{"formula": "Hf6 S10 Se1 Te1", "case": "2D slab", "xc": "PBE", "electron affinity [eV]": 5.0}
{"formula": "(100) Nb1 O4 Ti1 surface", "sg": "P-42_1m", "case": "film thickness 9.4 Å", "xc": "PBE", "electron affinity [eV]": 4.4}
{"formula": "(11-20) Al1 As1 B1 Sb1 surface", "sg": "R3m", "case": "film thickness 5.8 Å", "xc": "RPBE", "electron affinity [eV]": 4.0}
{"formula": "SnS (stannous sulfide)", "sg": "Pnma", "case": "(010) facet, film thickness 8.1 Å", "xc": "HSE06@PBE", "electron affinity [eV]": 3.8, "measured": "SnS (Pnma): electron affinity 3.65 eV (single crystal, 300 K, XPS and IPES)"}